DFT results

HSEsol run on In6Rh5 (001) surface (Immm, no. 71), t_film = 20.3 Å (remark: doubtful: it includes the strain energy of another functional's geometry) finished: surface energy per unit area = 1.38 J m⁻²
PBEsol+DMFT run on ZnNiPt2 (P4/mmm, no. 123), silver substitutional on nickel (AgNi), 1 out of 8 finished: largest long-lived d-shell local moment in the paramagnetic state = 0.450 μ_B, maximum equal-time d-shell moment = 1.047 μ_B
DFT-HSE06 run on Nb6ON5 (I4/mmm, no. 139) finished: calculated energy gap = 0.00 eV
DFT-r2SCAN run on MgLiFrTe2 (I-4m2, no. 119) (remark: doubtful) finished: hole effective mass (harmonic mean over directions) = 0.775 m₀
DFT-PBEsol run on ordered Mg0.75Cd0.25Te (Pm-3m, no. 221) finished: longitudinal wave velocity of the polycrystalline aggregate = 4.071 km s⁻¹, aggregate shear-wave velocity V_S = 2.308 km s⁻¹, elastic Debye temperature θ_D = 257.3 K
DFT-r2SCAN run on MnMgRbCl6 (100) surface (C2, no. 5), t_film = 9.8 Å finished: electron affinity (EA) = 6.41 eV
r2SCAN+D3(BJ) run on NbSc2LiN4 (Fmm2, no. 42), bismuth substitutional on scandium (BiSc), 1 out of 8 finished: calculated maximum bandgap in the neighbourhood of the Fermi energy = 1.177 eV, calculated HOMO-LUMO energy gap ΔE_HL = 1.177 eV
r2SCAN+rVV10 run on CoCl3 (C2/m, no. 12), two-dimensional (2D) nanosheet, 2-layer-thick film (remark: doubtful) finished: conduction-band effective mass = 5.16 m₀
DFT-PBEsol run on Cr4GeC2As (P-6m2, no. 187), silicon substitutional on carbon (SiC), 1 out of 8 (remark: doubtful: the cells may be in different spin or electronic states, so their differences needn't come from the stated change) finished: density of states N(E) averaged over approximately E_F ± 0.4 eV = 0.927 states/eV per atom, DOS spin polarization near E_F = 8.50 %, net μ_spin per cell = 3.832 μ_B, largest local spin magnetic moment μ_spin = 1.010 μ_B
DFT-HSE06 run on MgLa2YO (P4/mmm), F substituting for O, 1 in 6 finished: density of states N(E) averaged over approximately E_F ± 0.4 eV = 0.695 states/eV per atom
mBEEF run on Cs2InBiI6 (R-3), Pb substituting for Bi, 1 in 4 finished: calculated maximum bandgap in the neighbourhood of the Fermi energy = 0.596 eV, calculated HOMO-LUMO energy gap ΔE_HL = 0.000 eV
DFT-PBEsol run on MnMg2CaSe4 (Fmmm, no. 69), neutral calcium vacancy (VCa), 32 atoms/cell finished: net μ_spin per cell = 0.000 μ_B, largest local spin magnetic moment μ_spin = 4.148 μ_B
DFT-PBEsol run on AgIr2Mg6 (0001) surface (P-3m1, no. 164), t_film = 8.5 Å finished: density of states N(E) averaged over approximately E_F ± 0.2 eV = 0.354 states/eV per atom
DFT-r2SCAN run on ordered Al0.5In0.5As0.25Sb0.75 (C2, no. 5) finished: compression modulus = 53 GPa
DFT-HSE06 run on GaRhYCa (Amm2, no. 38) (remark: doubtful: it includes the strain energy of another functional's geometry) finished: ΔE_f = -0.68 eV atom⁻¹
r2SCAN+rVV10 run on SrB4O7 (Pmn2_1, no. 31), germanium substitutional on boron (GeB) (site 2 of 2), 1 out of 16 (remark: doubtful: the cell isn't fully relaxed) finished: net μ_spin per cell = 1 μ_B, largest local spin magnetic moment μ_spin = 0.171 μ_B